Calculated properties

compound	system	functional	remark	E_seg relative to a substitutional site in bulk W (negative if bound) [eV]
Mo at the Σ3 (112)[1-10] symmetric tilt grain boundary of bcc W	substituting for W 1.4 Å from the boundary plane, one solute atom per 0.74 nm²	DFT (r2SCAN)	this method missed its lab check	-0.05